rhombohedral Sc$_{2}$AsTe (space group R-3m) was studied in DFT-r2SCAN, where its unscreened Drude ħω_p equals 3.74 eV, its minimum unscreened ħω_p over polarizations equals 2.59 eV, its lowest volume plasmon energy E$_{p}$ equals 1.13 eV, its spectral width of the transmission window above the plasmon equals 0.00 eV, its solar-weighted absorptance of an optically thick sample equals 61 % and its visible light transmittance of a 10 nm film equals 46 %. Within DFT-r2SCAN, monoclinic AlNi$_{2}$P (space group P2$_{1}$/c) is found to have an unscreened Drude ħω_p of 3.82 eV, a minimum unscreened ħω_p over polarizations of 3.47 eV, a lowest volume plasmon energy E$_{p}$ of 20.61 eV, a solar-weighted absorptance of an optically thick sample of 47 %, a visible light transmittance of a 10 nm film of 26 % and a width of the energy range where the principal components of Re ε differ in sign of 0.00 eV. rhombohedral Sn$_{4}$Pd$_{8}$Sc$_{3}$Y (space group R-3m) was studied in DFT-r2SCAN, where its B$_{0}$ equals 124 GPa. Within DFT-r2SCAN, monoclinic GaZn$_{2}$Hf$_{2}$ (space group C2/m) is found to have a Hf 5d orbital occupancy per atom of 3.3, a hafnium 5d band centre (filled states only, Fermi level at zero) of -1.84 eV, a Zn 3d orbital occupancy per atom of 9.9, a zinc 3d band centre (filled states only, Fermi level at zero) of -7.50 eV, a Ga 4s orbital occupancy per atom of 1.3 and a gallium 4s band centre (filled states only, Fermi level at zero) of -7.14 eV. CdF6HgTl2 (space group C2/m) was studied in DFT-r2SCAN, where its average volume per atom equals 17.4 Å3/atom. Within DFT-r2SCAN, hexagonal Ni$_{3}$MnNb$_{2}$ (space group P6$_{3}$/mmc) is found to have a B$_{0}$ of 196 GPa. Within DFT-r2SCAN, tetragonal NiCo$_{2}$La$_{5}$ (space group I4/mcm) is found to have a shortest Co–Co distance of 2.21 Å, a minimum La–Co interatomic distance of 2.98 Å and a minimum La–Ni interatomic distance of 3.13 Å. monoclinic Sc$_{6}$BTe$_{5}$ (space group C2/m) was studied in DFT-r2SCAN, where its Sc 3d PDOS at E$_{F}$ (states/eV/Sc atom) equals 0.42, its B 2p PDOS at E$_{F}$ (states/eV/B atom) equals 0.014, its Te 5s PDOS at E$_{F}$ (states/eV/Te atom) equals 0.001 and its Te 5p PDOS at E$_{F}$ (states/eV/Te atom) equals 0.019. triclinic CuLi$_{2}$P$_{4}$O$_{12}$ (space group P-1) was studied in DFT-r2SCAN, where its average volume per atom equals 11.8 Å3/atom. Within r2SCAN+U, triclinic FeSb$_{4}$O$_{12}$ (space group P1) is found to have a B$_{0}$ of 118 GPa. Within DFT-r2SCAN, tetragonal Sn$_{2}$ZrSc$_{3}$ (space group P-4m2) is found to have an average volume per atom of 23.8 Å3/atom. Within DFT-r2SCAN, monoclinic Au$_{2}$Cu$_{3}$Sc$_{4}$ (space group C2/m) is found to have a color coordinate L* of 73, a CIE a* of 5, a b* (CIELAB color) of 6 and a CIELAB chroma C* of 8.